Simulation summary

Formula & Case & Functional & Remark & Result \\
\hline
the gas-phase reaction CH2CCHCHCHCCH → CHCCHCCHCCH + H2 & - & CCSD(T)//PBE0-D3(BJ) & not checked against measurements & reaction enthalpy Δ_rH at T = 298 K 199.9 kJ mol⁻¹ \\
gas-phase ligand-exchange reaction GeH3Cl + AlH3 → GeH4 + AlH2Cl & - & ωB97M-V//ωB97X-D3(BJ) & not checked against measurements & enthalpy change of the reaction at 298 K -97.6 kJ mol⁻¹; ΔG_rxn (100 °C, 1 bar) -97.3 kJ mol⁻¹; ΔG_rxn (200 °C, 1 bar) -97.1 kJ mol⁻¹; ΔG_rxn (300 °C, 1 bar) -97.0 kJ mol⁻¹; ΔG_rxn (400 °C, 1 bar) -96.8 kJ mol⁻¹ \\
gas-phase addition MoO2(acac)2 + BCl3 → MoO(BCl2O)(acac)2Cl & acac: acetylacetonate & PW6B95-D3(BJ)//ωB97X-D3(BJ) & not checked against measurements & enthalpy change of the reaction at 298 K -30.2 kJ mol⁻¹ \\
Nb(CH3)3Cl2 + SiCl2 → Nb(SiCl2CH3)(CH3)2Cl2 (insertion, gas phase) & - & ωB97M-V//ωB97X-D3(BJ) & this method missed its lab check on transition metals' reaction enthalpies & enthalpy change of the reaction at 298 K -169.1 kJ mol⁻¹; ΔG_rxn (100 °C, 1 bar) -106.7 kJ mol⁻¹; ΔG_rxn (200 °C, 1 bar) -89.6 kJ mol⁻¹; ΔG_rxn (300 °C, 1 bar) -72.7 kJ mol⁻¹; ΔG_rxn (400 °C, 1 bar) -55.9 kJ mol⁻¹ \\
silylation channel of the gas-phase HfI4 + SiH2Cl2 reaction leading to Hf(SiHCl2)I3 + HI & - & ωB97M-V//ωB97X-D3(BJ) & not checked against measurements; an atom bridges the metal and another atom in the product & enthalpy change of the reaction at 298 K 174.0 kJ mol⁻¹; ΔG_rxn (100 °C, 1 bar) 171.8 kJ mol⁻¹; ΔG_rxn (200 °C, 1 bar) 171.5 kJ mol⁻¹; ΔG_rxn (300 °C, 1 bar) 171.1 kJ mol⁻¹; ΔG_rxn (400 °C, 1 bar) 170.6 kJ mol⁻¹ \\
SiH(CH3)3 + NH2 → SiH(CH2)(CH3)2 + NH3 (abstraction, gas phase) & - & PW6B95-D3(BJ)//ωB97X-D3(BJ) & - & enthalpy change of the reaction at 298 K -22.8 kJ mol⁻¹ \\
gas-phase ligand exchange MoO2(acac)2 + Zn(C2H5)2 → MoO2(C2H5)(acac) + Zn(C2H5)(acac) & acac: acetylacetonate & PBE0-D3(BJ)//ωB97X-D3(BJ) & not checked against measurements & enthalpy change of the reaction at 298 K -31.3 kJ mol⁻¹ \\
gas-phase formation of Nb(OOH)I4 and HI from NbI5 and H2O2 by protonolysis & - & PW6B95-D3(BJ)//ωB97X-D3(BJ) & the same calculation in ωB97M-V missed its lab check on transition metals' reaction enthalpies & enthalpy change of the reaction at 298 K -22.7 kJ mol⁻¹ \\